- α-cristobalite SiO2(101) with 4.9 single silanols per nm², reaction O-Ru(C5H5)* + H2 → O-RuH* + CpH (co-reactant's ligand exchange; following O-H* + RuCp2 → O-Ru(C5H5)* + CpH; the grafted Ru is bonded to one O and one OH of the surface), 1.63 nm² cell: ωB97M-V//r2SCAN+rVV10 (remark: not checked against measurements) adsorption energy of the reactant before it reacts (negative values mean binding) -0.39 eV, energy change on going from the separated reactants to the separated products 2.83 eV, ΔE_rxn from the separated reactants to the separated products, at the most favourable site found 2.56 eV, product-complex energy relative to the separated reactants (products adsorbed, not yet desorbed) 0.36 eV, ΔE_des of the gaseous product 2.47 eV
- low-density amorphous InGaZnO4 (4.75 g/cm³), O atom (bonded to 2 In and 2 Zn; 2.46 Å from the defect) at an O vacancy holding two H (charge 0; as two H on metals; the missing O was bonded to 1 In and 3 Zn; nearest metals Zn at 1.9 Å, In at 2.0 Å, Zn at 2.1 Å, Zn at 2.9 Å and Zn at 3.1 Å): HSE06 on r2SCAN geometries (remark: such values missed their lab check; a learned potential made the glass) ¹⁷O quadrupolar coupling constant C_Q -2.13 MHz